First-principles data

formula & case & method & remark & C$_{Q}$(⁶⁹Ga) [MHz] & Voronoi spin population of the atom [electrons] \\
\hline
wurtzite gallium mononitride & vacancy–manganese defect pair (VGa–MnGa), charge 0, spin 5/2, about Cs symmetry, nucleus: Ga with 4 N at 1.93 to 1.95 Å, 3.16 Å from the atom with the most spin, mean of 2 alike & PBEsol on HSE06 geometries & may be spin-contaminated; not a gapped ground state in this method & 13.2 & 0.019 \\